Computed values

According to DFT (r2SCAN), Mg2Ni7Al12 in P-6 has an electrons per atom (filled shells, Ni 3d) of 9.0, a band centre from the Fermi level (filled shells, Ni 3d) of -2.35 eV, an electrons per atom (filled shells, Al 3p) of 2.4 and a band centre from the Fermi level (filled shells, Al 3p) of -4.24 eV.

At the DFT (r2SCAN) level, MgThSe3 in Cmcm shows an electrons per atom (filled shells, Th 6d) of 2.3, an electrons per atom (filled shells, Th 5f) of 0.6, a band centre from the valence band top (filled shells, Th 5f) of -1.98 eV, an electrons per atom (filled shells, Se 4p) of 4.8 and a band centre from the valence band top (filled shells, Se 4p) of -2.63 eV.